Computed values

We ran r²SCAN on the (10$\bar{1}$0) face of BaAs [P$\bar{6}$2m, #189] and found that its specific surface energy is 0.70 J/m^2.

When the (11$\bar{2}$0) face of AlKSi$_{3}$CS$_{6}$ [R3m, #160] is calculated with r²SCAN+rVV10, the specific surface energy is 0.71 J/m^2.

We ran r²SCAN+rVV10 on the (110) face of In$_{2}$ScTl$_{3}$Se$_{6}$ [I4/mcm, #140] and found that its specific surface energy is 0.29 J/m^2.

We ran r²SCAN on the (001) face of Al$_{4}$Co$_{5}$Si [P4/mmm, #123] and found that its specific surface energy is 2.56 J/m^2.

When the (01$\bar{1}$2) face of HfVP$_{3}$O$_{12}$ [R$\bar{3}$, #148] is calculated with r²SCAN, the specific surface energy is 0.74 J/m^2.

We ran r²SCAN on the (110) surface of Cd4Te3Se [I-42m] and found that its specific surface energy is 0.29 J/m^2.

When the (001) face of anti-K2NiF4-type Sr$_{4}$P$_{2}$O is calculated with r²SCAN+rVV10, the specific surface energy is 0.71 J/m^2.

When the (110) face of Nb$_{12}$Sn$_{7}$O$_{44}$ [P$\bar{1}$, #2] is calculated with r²SCAN, the specific surface energy is 1.12 J/m^2.

When the (011) face of Au$_{2}$Cu$_{6}$Pd$_{4}$Y [Immm, #71] is calculated with r²SCAN, the specific surface energy is 1.46 J/m^2.

When the (0001) face of AgLiKSbS$_{4}$ [P3$_{1}$, #144] is calculated with r²SCAN+rVV10, the specific surface energy is 0.35 J/m^2.

When the (112) face of V$_{2}$Ba$_{4}$O$_{8}$Te [I$\bar{4}$2d, #122] is calculated with r²SCAN, the specific surface energy is 0.42 J/m^2.

When the (10$\bar{1}$7) face of SnCaS$_{2}$ [R$\bar{3}$m, #166] is calculated with r²SCAN+rVV10, the specific surface energy is 0.37 J/m^2.

We ran r²SCAN+rVV10 on the (1$\bar{1}$0) face of NbIn$_{14}$Te$_{14}$ [P$\bar{1}$, #2] and found that its specific surface energy is 0.43 J/m^2.

When the (01$\bar{1}$4) face of Al$_{4}$Zn$_{2}$Au$_{3}$Pt$_{3}$ [P$\bar{3}$m1, #164] is calculated with r²SCAN, the specific surface energy is 0.95 J/m^2.

When the (110) face of BiKTe$_{2}$ [Fd$\bar{3}$m, #227] is calculated with r²SCAN, the specific surface energy is 0.28 J/m^2.

We ran r²SCAN+rVV10 on the (01$\bar{1}$8) face of PaTh$_{3}$C$_{4}$ [R$\bar{3}$m, #166] and found that its specific surface energy is 1.21 J/m^2.

When the (100) surface of Ga2Ge2O7 [C2/c] is calculated with r²SCAN, the specific surface energy is 0.96 J/m^2.

We ran r²SCAN+rVV10 on the (0001) face of Sc$_{2}$TeSe$_{2}$ [R$\bar{3}$m, #166] and found that its specific surface energy is 0.14 J/m^2.

When the (110) surface of Li2Te2O5 [Pbcn] is calculated with r²SCAN, the specific surface energy is 0.19 J/m^2.

We ran r²SCAN on the (100) surface of TaW2Mo [C2/m] and found that its specific surface energy is 3.60 J/m^2.

When the (11-21) surface of Zr4W3Mo3Si2 [P-6m2] is calculated with r²SCAN, the specific surface energy is 2.57 J/m^2.

When the (010) surface of Ca2Pd2Ge [Cmce] is calculated with r²SCAN+rVV10, the specific surface energy is 0.97 J/m^2.

We ran r²SCAN+rVV10 on the (0001) face of GaInCs$_{2}$F$_{6}$ [R$\bar{3}$m, #166] and found that its specific surface energy is 0.15 J/m^2.

We ran r²SCAN on the (001) face of Zn$_{4}$VZr [P4/mmm, #123] and found that its specific surface energy is 1.35 J/m^2.